First-principles data

FeCo (No. 65), (100) surface, film thickness 5.6 Å by r2SCAN -> D(E) averaged from about 0.2 eV below to about 0.2 eV above EF 0.613 states/eV per atom, near-EF spin polarization -54.23 %, maximum spin magnetic moment on a single atom 3.158 μB
TaWTe4 (Cm) by LDA -> D(E) averaged from about 0.2 eV below to about 0.2 eV above EF 0.516 states/eV per atom
rock-salt HfN (Fm-3m), (001) surface, 11.3 Å film by r2SCAN -> D(E) averaged from about 0.2 eV below to about 0.2 eV above EF 0.289 states/eV per atom
tantalum diselenide (TaSe2) (No. 194), sheet, 3 monolayers by PBE+D3(BJ) -> D(E) averaged from about 0.2 eV below to about 0.2 eV above EF 0.805 states/eV per atom
Cu3Au-type Ir3Sc, (111) surface, film thickness 4.5 Å by r2SCAN -> D(E) averaged from about 0.2 eV below to about 0.2 eV above EF 0.968 states/eV per atom
Cr3GeN (No. 113), (100) surface, film thickness 5.3 Å by PBE (remark: doubtful: the average over energy may be far from the value at the Fermi level itself, and can even change the other way) -> D(E) averaged from about 0.2 eV below to about 0.2 eV above EF 1.060 states/eV per atom
1T-tantalum disulfide (No. 164), sheet, 1 monolayer by PBEsol -> D(E) averaged from about 0.2 eV below to about 0.2 eV above EF 0.497 states/eV per atom
RhIrO4 (Cmmm), (010) surface, 12.9 Å film by PBE -> D(E) averaged from about 0.2 eV below to about 0.2 eV above EF 0.683 states/eV per atom
NbTiZr2N4 (No. 12), (010) surface, film thickness 7.9 Å by PBEsol -> D(E) averaged from about 0.2 eV below to about 0.2 eV above EF 0.504 states/eV per atom
tantalum nitride (TaN) (No. 189) by LDA -> D(E) averaged from about 0.2 eV below to about 0.2 eV above EF 0.102 states/eV per atom
rock-salt tin antimonide (No. 225), (001) surface, film thickness 12.2 Å by PBEsol -> D(E) averaged from about 0.2 eV below to about 0.2 eV above EF 0.517 states/eV per atom
AgCuAl2 (Cm), (010) surface, 7.4 Å film by PBE (remark: doubtful) -> D(E) averaged from about 0.2 eV below to about 0.2 eV above EF 0.265 states/eV per atom
Zn2AuMn (No. 123), (110) surface, film thickness 7.8 Å by LDA -> D(E) averaged from about 0.2 eV below to about 0.2 eV above EF 0.589 states/eV per atom, near-EF spin polarization -37.72 %, maximum spin magnetic moment on a single atom 3.527 μB
Cu6Ni, (001) film, film thickness ~8 Å, {311}-oriented with respect to the parent cubic axes, Ag in place of the outermost Cu by optB86b-vdW -> D(E) averaged from about 0.2 eV below to about 0.2 eV above EF 0.409 states/eV per atom
Si2CGe (No. 160), (11-20) surface, film thickness 6.9 Å by PBEsol -> D(E) averaged from about 0.2 eV below to about 0.2 eV above EF 0.291 states/eV per atom
B2CTe (No. 160) by rVV10 -> D(E) averaged from about 0.2 eV below to about 0.2 eV above EF 0.219 states/eV per atom, average Fermi velocity 6.913 10⁵ m/s
hcp hafnium, (10-10) surface, film thickness 13.7 Å by revPBE -> D(E) averaged from about 0.2 eV below to about 0.2 eV above EF 1.163 states/eV per atom
Ag2Mg (No. 63) by PBEsol -> D(E) averaged from about 0.2 eV below to about 0.2 eV above EF 0.324 states/eV per atom
Mo2Fe (No. 164), (11-20) surface, film thickness 8.7 Å by PBEsol -> D(E) averaged from about 0.2 eV below to about 0.2 eV above EF 0.932 states/eV per atom, near-EF spin polarization -4.16 %, maximum spin magnetic moment on a single atom 2.435 μB
niobium (Nb), (111) film, thickness: approx. 8 Å by PBE -> D(E) averaged from about 0.2 eV below to about 0.2 eV above EF 1.296 states/eV per atom
Zn2MnCa (No. 129), (100) surface, film thickness 8.1 Å by PBEsol -> D(E) averaged from about 0.2 eV below to about 0.2 eV above EF 0.844 states/eV per atom, maximum spin magnetic moment on a single atom 0.005 μB
Nb2GeS (Imm2) by PBE (remark: doubtful) -> D(E) averaged from about 0.2 eV below to about 0.2 eV above EF 0.202 states/eV per atom
Zr2CN (No. 123) by LDA -> D(E) averaged from about 0.2 eV below to about 0.2 eV above EF 0.251 states/eV per atom, average Fermi velocity 7.943 10⁵ m/s
alpha-tungsten disilicide, (101) surface, film thickness 9.0 Å by LDA -> D(E) averaged from about 0.2 eV below to about 0.2 eV above EF 0.456 states/eV per atom
Au3Cr (No. 221), (111) surface, film thickness 7.0 Å by r2SCAN (remark: doubtful) -> D(E) averaged from about 0.2 eV below to about 0.2 eV above EF 0.438 states/eV per atom
La2CCl (No. 166), (11-20) surface, film thickness 5.7 Å by PBEsol -> D(E) averaged from about 0.2 eV below to about 0.2 eV above EF 0.901 states/eV per atom
fcc copper by WC -> D(E) averaged from about 0.2 eV below to about 0.2 eV above EF 0.300 states/eV per atom, average Fermi velocity 10.86 10⁵ m/s
CuNi (No. 221), (110) surface, film thickness 7.9 Å by LDA -> D(E) averaged from about 0.2 eV below to about 0.2 eV above EF 1.365 states/eV per atom, near-EF spin polarization -66.89 %, maximum spin magnetic moment on a single atom 0.371 μB
NiFeB2 (No. 26), (010) surface, film thickness 7.8 Å by PBE (remark: doubtful) -> D(E) averaged from about 0.2 eV below to about 0.2 eV above EF 0.792 states/eV per atom
CuRuTi2 (No. 123), (110) surface, film thickness 6.5 Å by PBEsol -> D(E) averaged from about 0.2 eV below to about 0.2 eV above EF 0.982 states/eV per atom
Sn2Ni3Sb2 (No. 12), (001) surface, film thickness 5.1 Å by PBE -> D(E) averaged from about 0.2 eV below to about 0.2 eV above EF 0.573 states/eV per atom
CoPd (P-3m1), (10-10) surface, 4.5 Å film by LDA -> D(E) averaged from about 0.2 eV below to about 0.2 eV above EF 1.230 states/eV per atom, near-EF spin polarization -63.96 %, maximum spin magnetic moment on a single atom 1.870 μB